SbB3O6 (space group C2, monoclinic) was studied in GW (G0W0@PBE), where its computed energy band gap equals 5.9 eV.
Within PBE, CaF2-type cobalt disilicide (under uniaxial strain of +1% in the [111] direction) is found to have a lowest zone-center optical phonon frequency (negative if imaginary) of 317.7 cm-1.